Simulation summary

Formula	Space group	Case	Method	Calculated band gap [eV]
PdNi	No. 63	treated as non-magnetic	mBEEF	0.00